At the rev-vdW-DF2 level, OF₂ [Pnma] shows a formation energy per atom of -0.06 eV/atom.

According to HSE06 hybrid DFT, ordered Mg₀.₇₅Hg₀.₂₅Se₀.₅Te₀.₅ [Amm2] has a formation energy per atom of -0.97 eV/atom.

According to r2SCAN meta-GGA, TaW6Ru [P4/mmm] has a formation energy per atom of 0.04 eV/atom.

According to rMS-RPBEl, Ir3CuAl6 [P3m1] (remark: doubtful: it includes the strain energy of another functional's geometry) has a formation energy per atom of -0.68 eV/atom.

At the HSE06 hybrid DFT level, MnPt4Li3 [Pmmm] shows a formation energy per atom of -0.65 eV/atom.

According to r2SCAN+D3(BJ)-ATM, C₈H₆Te₂ [P2₁/c] has a formation energy per atom of 0.17 eV/atom.

At the r2SCAN meta-GGA level, anti-Ruddlesden–Popper Ca₄As₂O shows a formation energy per atom of -1.96 eV/atom.

According to MACE-MPA-0 (machine-learned potential), HfN [P6₃/mmc] (relaxed from the NiAs structure type) has a formation energy per atom of -1.44 eV/atom. Measurements on HfN (Fm-3m) find a formation enthalpy of -373.6 kJ/mol, or -1.936 eV/atom (298.15 K).